First-principles data

r2SCAN ΔSCF on r2SCAN+rVV10 geometries run on hydroxylated α-Al₂O₃(0001) termination with 15.3 μ-OH/nm², Nb atom (bonded to 5 O, and to O of the surface) of intact adsorbed Nb(OEt)5, coverage 0.73 per nm² (remark: not checked against measurements; less sure, as electrons probably drifted into a level that the hole pulls down; less sure for a transition metal in a compound) finished: core-level Nb 3d5/2 binding-energy shift (relative to Nb bonded to 5 O in gaseous Nb(OEt)5) = -0.63 eV, final-state (screening) part of the Nb 3d5/2 shift (relative to Nb bonded to 5 O in gaseous Nb(OEt)5) = -0.97 eV